DFT results

Calculations on SrCaZr₂O₆ in I4̄2m with MS2 yield an electron band mass of 0.90 mₑ.
Calculations on silicon-II with GFN1-xTB (tight binding) (remark: without LO-TO splitting) yield an ω_max(Γ) of 298 cm⁻¹. In the lab, Si (diamond, Fd-3m) shows a highest zone-centre phonon of 520.2 cm⁻¹ (single crystal, 298 K, Raman scattering).
With GGA-PBEsol, we obtain for InNbO₄ (indium niobate) in Cmmm (under biaxial strain of +2.4% in the (010) plane) a distance from indium to the furthest atom in its first coordination sphere of 2.197 Å and a perpendicular strain ε_⊥ along the (010) normal of -1.362 %.
Calculations on cubic ZrO2 in Fm-3m with HSE06@PBE yield a computed bandgap energy of 5.4 eV. Measurements on ZrO2 (Fm-3m) find a band gap of 5.8 eV (cubic fluorite, indirect).